DFT results

DFT (r2SCAN) run on Y2AlF9 (P-3m1) finished: Froehlich coupling parameter of the electron polaron = 4.96, electron polaron binding energy E_p = 272 meV, electron polaron mass = 2.5 m_0, dimensionless Fröhlich hole–phonon coupling constant = 14.6, mean energy of the longitudinal polar phonons = 51 meV